r2SCAN meta-GGA predicts that the (110) surface of tetragonal SiS2 [I-42d] (17.1 Å film) has a calculated Eg of 2.82 eV.

r2SCAN meta-GGA gives a (001)-oriented surface of TaNb2Al9 [Immm, No. 71] (17.2 Å film) a mean density of states in a window of roughly ±0.2 eV centred on EF of 0.309 states/eV per atom.